At the DFT (r2SCAN) level, the (11-20) surface of RbCoBiCl6 in P312 (10.0 Å film) shows an E_surf of 0.17 J/m2.
At the DFT (r2SCAN) level, the (0001) Ta3Mo4 surface in R-3m (13.0 Å thin film) shows an E_surf of 3.67 J/m2.
At the DFT-PBEsol level, the (110) Heusler MgPd2Sb surface (4.6 Å thin film) shows an E_surf of 0.84 J/m2.
At the DFT-PBEsol level, the (100) surface of SmOBr in P4/nmm (3.9 Å film) shows an E_surf of 0.47 J/m2.
According to HSEsol, the (110) surface of Ca5Zn4Ge in P4/mmm (5.1 Å film) (remark: doubtful: it includes the strain energy of another functional's geometry) has an E_surf of 0.67 J/m2.
At the DFT (LDA) level, the (110) SrCaAuAl surface in Amm2 (10.9 Å thin film) (remark: doubtful: it includes the strain energy of another functional's geometry) shows an E_surf of 0.73 J/m2.
According to hybrid DFT (HSE06), the (11-20) AuIn2SnBi surface in P3m1 (6.8 Å thin film) (remark: doubtful: it includes the strain energy of another functional's geometry) has an E_surf of 0.42 J/m2.
According to DFT (r2SCAN), the (100) V2MoO6 surface in P42/mnm (7.0 Å thin film) has an E_surf of 0.64 J/m2.
At the PET-OMat-S (machine-learned potential) level, the (010) Pd5Ni4 surface in Immm (8.0 Å thin film) shows an E_surf of 1.92 J/m2.
At the DFT-PBEsol level, the (010) Pb3ZnSTe3 surface in Amm2 (11.8 Å thin film) shows an E_surf of 0.29 J/m2.
At the MACE-MPA-0 (machine-learned potential) level, the (110) RuNi4Al5 surface in P4/m (13.6 Å thin film) shows an E_surf of 2.08 J/m2.
According to DFT (r2SCAN), the (101) Ta2Ru surface in P4/mmm (12.1 Å thin film) has an E_surf of 3.01 J/m2.